First-principles data

Task: estimate the HSE06 on r²SCAN geometries result for a Zn atom (neighbours O at 1.88, 1.96, 2.00 and 2.00 Å; nearest metal In at 3.07 Å; 2.68 Å from the defect) at interstitial H (charge 0; as H on metal; nearest metals Zn at 1.8 Å, Ga at 2.0 Å, Zn at 2.7 Å, In at 3.1 Å and Ga at 3.1 Å) in amorphous InGaZnO4 (cooled at 270 K/ps) (remark: a learned potential made the glass; the structure isn't a minimum in HSE06; the isotropic part lacks core polarization; this form is never the stable one in HSE06).
Answer: isotropic ⁶⁷Zn hyperfine coupling -7.3 MHz, principal ⁶⁷Zn hyperfine value (smallest in size) -7.2 MHz, principal ⁶⁷Zn hyperfine value (middle in size) -7.2 MHz and principal ⁶⁷Zn hyperfine value (largest in size) -7.5 MHz

Q: What does r²SCAN with semicore states give for an In atom (bonded to 6 O at 2.12 to 2.41 Å) in amorphous oxide with a metal composition of In:Ga:Zn = 5:1:6 (no defects, quench #4) (remark: such values missed their lab check, which had only other elements; a learned potential made the glass)?
A: The quadrupole coupling C_Q of ¹¹⁵In is -139 MHz.

Q: What does PBEsol give for AlN, layered hexagonal, buckling suppressed by constraint, cation-site dopants Ca (8.33%) and V (4.17%) (zero external stress, random alloy modelled by one Al42Ca4V2N48 SQS) (remark: not checked against measurements)?
A: The lattice constant a is 3.354 Å and the lattice constant c is 4.223 Å.

Q: What does HSE06-D3(BJ)//r²SCAN+rVV10 give for bare Cu2O(111) (1.24 nm² cell)?
A: The highest occupied level of the slab (relative to vacuum) is -5.62 eV and the lowest unoccupied level of the slab (relative to vacuum) is -3.61 eV.

Task: estimate the r²SCAN+rVV10 result for the band of the antisymmetric Si-N stretch of NH bonded to two Si (mixed with the bend of SiH bonded to three N; bend of NH bonded to two Si; 9 modes per cell) on β-Si3N4(0001) with 6.0 Si-H and 6.0 NH per nm² (cell area 1.5 nm²).
Answer: mean length of the stretching bonds 1.715 Å, Cartesian force constant between the bond's two atoms (along the bond) 20.3 eV/Å² and share of the named motion in the band 47 %

Q: What does DD-r²SCAN give for the Mn_B defect in c-BN (minimum-energy configuration at every charge state) (remark: not checked against measurements)?
A: The relaxation volume (charge -1, Fermi level at the valence band top) is 11.9 Å³, the relaxation volume (charge -1, Fermi level at the conduction band bottom) is 11.3 Å³, the slope of the formation energy with tensile biaxial strain in the (001) plane (charge -1, Fermi level at the valence band top) is -477 meV/% and the slope of the formation energy with tensile strain under uniaxial stress along [110] (charge -1, Fermi level at the valence band top) is -241 meV/%.

Q: What does a collision-limit estimate on PBE0-D3(BJ) give for the gas-phase reaction SiMe3(dmp) → SiMe3 + dmp (dmp: 3-dimethylaminopropyl) (remark: not checked against measurements)?
A: The log10 of an upper bound on the high-pressure rate constant in s⁻¹ (200 °C) is -18.9, the log10 of an upper bound on the high-pressure rate constant in s⁻¹ (300 °C) is -12.0 and the log10 of an upper bound on the high-pressure rate constant in s⁻¹ (400 °C) is -7.2.

Q: What does r²SCAN+rVV10 give for La-doped polar orthorhombic ZrO2 (Pca2₁) with La on 6.25% of cation sites and charge-compensating vacancies on 1.56% of O sites ((001) thin film under -3% epitaxial strain, equal biaxial, one Zr30La2O63 SQS supercell, single-domain, Cartesian 1 along the longest lattice vector of the polar cell, 3 along +P with fluorite as the zero of polarization) (remark: not checked against measurements)?
A: The elastic constant C44 is 85 GPa, the elastic constant C55 is 91 GPa and the elastic constant C66 is 130 GPa.

Q: What does r²SCAN+rVV10 give for a C atom (in C4F3; bonded to 2 C, and to Ru of the surface) of reacted hexafluorobutadiene (split into 3 × F (on Al and Ru) and C4F3 (on Al and Ru)) on clean RuAl(110) (coverage 1.00 × 10¹⁴ cm⁻²) (remark: other products may be lower)?
A: The shortest bond length C-C is 1.33 Å, the longest bond length C-C is 1.43 Å, the bond length C-Ru (to the surface) is 2.15 Å and the height above the adsorbate-free surface's top heavy atom is 1.9 Å.

Task: estimate the rev-vdW-DF2 result for atomic Hf adsorbed on Hf/N-terminated HfN(100) (remark: the program warned about an electronic state).
Answer: shortest bond from adsorbate Hf to surface N 2.07 Å and shortest bond from adsorbate Hf to surface Hf 3.08 Å

Q: What does transition-state theory on ωB97M-V//r²SCAN+rVV10 give for the reaction O-H* + HfCl4 → O-HfCl3* + HCl at a full inhibitor layer of butylphosphonic acid (bound by BuPO3H2 + OH* → PC4H10O3* + H2O; 5.4 per nm²) on amorphous Al2O3 with 7.2 OH per 100 Å² of surface (surface cell area 1.11 nm², p = 10 Pa) (remark: not checked against measurements; from a constrained structure, not a true saddle; one patch of a glass that a learned potential made; the final products' energy is unknown; the reference layer relaxed to a lower form; the slab has a lower form; with estimated vibrations)?
A: The log10 of the net rate per site in s⁻¹, ignoring competing reactions (150 °C) is -71.0, the log10 of the net rate per site in s⁻¹, ignoring competing reactions (250 °C) is -57.4 and the log10 of the net rate per site in s⁻¹, ignoring competing reactions (350 °C) is -48.2.

Task: estimate the DD-PBE0 on HSE06 geometries result for Al on Hf's site in HfZrO4 (Pc) (polar orthorhombic phase, Hf and Zr in alternate (001) planes, charge +1, spin 1, about C1 symmetry, nucleus: Al with 5 O at 1.84 to 1.94 Å, part of the defect, 1.94 Å from the atom with the most spin) (remark: a lower, rearranged state exists).
Answer: quadrupole coupling eQVzz/h of ²⁷Al 4.62 MHz and net spin on the atom (in its Voronoi cell) -0.009 electrons

Task: estimate the TASK on r²SCAN geometries result for bulk InP (F-43m) in which 3.7% of the phosphorus sites are occupied by tellurium (impurity density 7.3×10²⁰ cm⁻³) (neutral dopants in a periodic supercell, lattice constants fixed at the undoped r2SCAN+rVV10 values, without SOC) (remark: the same calculation in HSE06 missed its lab check).
Answer: calculated change in the band gap on doping (between the host-like band edges) -0.003 eV

Task: estimate the r²SCAN+rVV10 result for the reaction Mo(MeCp)(CO)2(NO) → Mo(MeCp)(CO)2* + NO* (Mo(MeCp)(CO)2(NO) = dicarbonyl(methylcyclopentadienyl)(nitrosyl)molybdenum) on bare molybdenum(110) (1.12 nm² supercell) (remark: this method missed its lab check on barriers; the adsorbed molecule has a nearly broken bond).
Answer: activation barrier (from the adsorbed state) 1.80 eV

Q: What does PBE0-D3(BJ) give for gaseous Ti(CH2SiMe3)(NMe2)3?
A: The Ti-C distance (centre to ligand) is 2.110 Å, the Ti-N distance (centre to ligand) is 1.887 Å, the intrinsic atomic orbital charge on the central Ti is 1.32 e and the Bader charge on the central Ti is 2.07 e.

Q: What does r²SCAN on r²SCAN+rVV10 geometries give for a B atom (in B2H3; bonded to 2 H and B, and to 2 Ir of the surface; one of 2 alike) of reacted B2H6 (split into B2H3 (on Ir) and 3 × H (on Ir)) on clean (111) surface of iridium (coverage 0.98 × 10¹⁴ cm⁻²) (remark: other products may be lower)?
A: The Bader charge of B (ground state) is 1.12 e, the Bader charge of B (with the core hole, counting its charge) is -0.39 e, the adsorbate's gain of Bader electrons with the core hole (which overstates the charge transfer) is 1.36 and the range of the initial-state B 1s shifts over the like atoms (highest less lowest) is 0.26 eV.

Q: What does B3LYP-D4/C-PCM give for the first transition state in the aqueous oxidation of the Si-H bond of SiH(SiH3)2-H (a cluster model of silicon) by HO2⁻ (1 further explicit water, etchant at 1 mol/L, multistep oxidation; at this point: Si-O forms)?
A: The Si-H distance (bond to the leaving group) is 1.529 Å, the magnitude of the imaginary frequency is 79 cm-1, the Si-O distance (forming bond) is 2.282 Å and the angle between the forming bond and the bond to the leaving group is 178 degrees.

Task: estimate the RPBE result for N_i migration in alpha-Ti (P63/mmc, #194) (path: the lowest for long-range travel) (remark: the same calculation in PBEsol missed its lab check).
Answer: migration volume (positive if pressure raises the barrier) 2.5 Å³, slope of the migration barrier with tensile biaxial strain in the (001) plane -71 meV/%, slope of the migration barrier with tensile strain under uniaxial stress along [100] (minimum over orientations) -98 meV/% and slope of the migration barrier with tensile strain under uniaxial stress along [100] (maximum over orientations) 16 meV/%

Task: estimate the rev-vdW-DF2 result for the reaction Rh(EtCp)(CO)2(g) → Rh(s) + 19/20 cyclo[C(CHCH3)CHCHCHCH](g) + 2 CO(g) + 7/20 CH4(g) (remark: this method missed its lab check, putting depositions too far uphill).
Answer: electronic reaction energy 2.13 eV, reaction free energy with each gas at 1 bar (200 °C) 0.31 eV, reaction free energy with each gas at 1 bar (300 °C) -0.03 eV and reaction free energy with each gas at 1 bar (400 °C) -0.36 eV

Q: What does PBEsol ΔSCF on r²SCAN+rVV10 geometries give for a Cl atom (in Cl4Si2; bonded to Si; Cl-Si 2.03 Å; one of 2 alike) of reacted Si2Cl6 (split into Cl4Si2 (on O and Zr) and 2 × Cl (on Zr)) on bare m-ZrO2(-111) surface (coverage 0.75 × 10¹⁴ cm⁻²) (remark: its lab check passed, but had no case like this; other products may be lower)?
A: The core-level Cl 2p3/2 binding energy (from the vacuum level of the adsorbate-free surface, calibrated to one measured line) is 205.38 eV.

Q: What does r²SCAN+rVV10 give for a Ru self-adatom on Ru(0001) with 25 at.% Pb in the outermost layer (remark: not checked against measurements; the adatom is metastable, as it's lower once it enters or rearranges the surface; the program warned about an electronic state; the slab's magnetism may be an artefact; the added element's arrangement is assumed)?
A: The hopping diffusion barrier in the easiest direction is 0.978 eV and the barrier for exchange with a surface atom is 1.253 eV.

Task: estimate the detailed balance with unit sticking on r²SCAN+rVV10//rev-vdW-DF2 result for Al/Rh-terminated RhAl(110) with adsorbed CH3F (remark: the same calculation in rev-vdW-DF2 missed its lab check on binding energies).
Answer: log10 of the desorption rate constant in s⁻¹ (200 °C) 11.8, log10 of the desorption rate constant in s⁻¹ (300 °C) 12.1 and log10 of the desorption rate constant in s⁻¹ (400 °C) 12.4

Task: estimate the HISS result for a regular carbon-carbon bond close to the polar-face 4H-SiC/SiO2 interface in model 4 (1.1 Å into the 4H-SiC from interface 1, the Si face, (0001), of 4H-SiC against SiO2, at a site bonded to 1 C + 3 Si) (remark: one site in one model; shallow levels aren't counted).
Answer: stable charge across the gap of 4H-SiC 0.00 e

Q: What does HSE06 give for the V_S–H_i pair in zincblende SZn (minimum-energy configuration at every charge state) (remark: not checked against measurements)?
A: The transition level above valence band (+1/-1) is 2.60 eV, the pressure coefficient of the transition level's height above the valence band (+1/-1) is -43 meV/GPa and the pressure coefficient of the transition level's depth below the conduction band (+1/-1) is 106 meV/GPa.